First-principles data

r²SCAN run on tetragonal Sr2Au3Zn4Ga in P-4m2 finished: hyperbolic spectral bandwidth Δ(ħω) = 0.00 eV, absorptive part ε_2 of the interband dielectric function averaged from 800 to 2500 nm = 39
r²SCAN run on MnZn2 in I41/amd finished: worst-axis resistivity scaling figure of merit ρ_0 × λ = 23.4 ×10⁻¹⁶ Ω m²
r²SCAN run on BaCaCu10 in Pmmm finished: nearest-neighbour Cu–Cu distance = 2.45 Å, closest Ca–Cu contact distance = 2.90 Å, closest Ba–Cu contact distance = 3.07 Å
r²SCAN run on trigonal Rb3OsBr2F6 in P-3m1 finished: electron effective mass m_n* (density of states) = 41 m_0, N_C (300 K) = 6.5e+21 cm^-3, energy separation to the next conduction band of the same spin = 0.00 eV, effective mass of holes = 12 m_0, hole DOS mass m_dh = 15 m_0, valence-band effective DOS at 300 K = 1.5e+21 cm^-3